Simulation summary

compound  symmetry  case  observed  method  result
perovskite MgGeO3  Pnma  -  MgGeO3 (phase not stated): refractive index 1.755 (at 589 nm, middle principal value)  PBEsol  lowest zone-center optical phonon frequency (negative if imaginary) -65.18 cm-1; one-third of the trace of the high-frequency dielectric tensor 4.028; directionally averaged long-wavelength refractive index 2.007
rhombohedral CdSnO3 (cadmium metastannate)  R32  on the lattice of ZnSnO3  -  PBEsol  lowest zone-center optical phonon frequency (negative if imaginary) 91.15 cm-1
trigonal ordered GaP0.5As0.5  P3m1  on the lattice of In2PAs  -  MACE-MPA-0 (machine-learned potential)  lowest zone-center optical phonon frequency (negative if imaginary) 54.36 cm-1
tetragonal Ni1 Ru1 Si1  P4/nmm  -  -  PET-OMat-S (machine-learned potential)  lowest zone-center optical phonon frequency (negative if imaginary) 135.6 cm-1
dhcp aluminum  -  +2.25% biaxial strain in the (0001) plane  -  EAM (force field)  lowest zone-center optical phonon frequency (negative if imaginary) 80.78 cm-1
cubic Ag1 Pd1 Ti2  Fm-3m  -  -  PET-OMat-S (machine-learned potential)  lowest zone-center optical phonon frequency (negative if imaginary) 66.63 cm-1
lonsdaleite (C)  P63/mmc  -  -  PET-MAD-S 1.6 (machine-learned potential)  lowest zone-center optical phonon frequency (negative if imaginary) 522.1 cm-1
AuAg4CuSn4  Pm  -  -  SevenNet-l3i5 (machine-learned potential)  lowest zone-center optical phonon frequency (negative if imaginary) 20.67 cm-1